Computed values

Task: estimate the r2SCAN on r2SCAN+rVV10 geometries result for one Kr atom in amorphous AlN (at one cell's lowest site, centred 0.79 Å from the nearest atom of the undisturbed glass, closest contact Kr to Al 2.55 Å) (remark: not checked against measurements; a learned potential made the glass; bonds of the glass change).
Answer: insertion energy (from the gas phase, negative when bound) 3.95 eV